InAg3Mg2 in P-3m1, trigonal, (10-10) surface, 16.2 Å film; HSE06 (remark: doubtful: it includes the strain energy of another functional's geometry); γ_surf 0.91 J/m²
Au4In3SnSb4 in Cm; r²SCAN; mean density of states in a window of roughly ±0.4 eV centred on EF 0.366 states/eV per atom